With HSE06+D3, we obtain for Zn2SeBr2 (space group I-4m2) a ΔHf of -0.92 eV/atom.
Calculations on PrRuBN (space group P4/nmm) with r2SCAN yield a ΔHf of -1.00 eV/atom.
Calculations on RbPo2 (space group I4/mmm) with r²SCAN+rVV10 yield a ΔHf of -0.62 eV/atom.
With r²SCAN+rVV10, we obtain for ClH (space group P2_13) a ΔHf of -0.62 eV/atom.
Calculations on Na5Nb7O24Sr4 (space group R3) with r2SCAN yield a ΔHf of -2.92 eV/atom.
With HSE06, we obtain for BaHfP2 (space group R-3m) a ΔHf of -1.27 eV/atom.
Calculations on BrF3 (space group P2_12_12_1) with r²SCAN+rVV10 yield a ΔHf of -0.95 eV/atom.
With r²SCAN+U, we obtain for CoLi2NiO4 (space group P2/c) a ΔHf of -1.60 eV/atom.
With r²SCAN+rVV10, we obtain for AgAsSe (space group P-3m1) a ΔHf of 0.00 eV/atom.
With r2SCAN, we obtain for Al3CoLiMg (space group P3m1) a ΔHf of -0.09 eV/atom.
With r2SCAN, we obtain for In3Y5 (space group P6_3/mcm) a ΔHf of -0.54 eV/atom.
As measured, LaPt (Cmcm) has a formation enthalpy of -199 kJ/mol (298 K, high temperature calorimetry). With r²SCAN+rVV10, we obtain for LaPt (space group Fm-3m) a ΔHf of -1.19 eV/atom.
Calculations on F4KSeTa (space group Cc) with r²SCAN+rVV10 yield a ΔHf of -2.87 eV/atom.
With r2SCAN, we obtain for LiYPtSn (space group F-43m) a ΔHf of -0.99 eV/atom.
With r2SCAN, we obtain for MnFe2P (space group Fm-3m) a ΔHf of -0.10 eV/atom.
With r2SCAN, we obtain for HV2 (space group P4_2/nnm) a ΔHf of -0.15 eV/atom.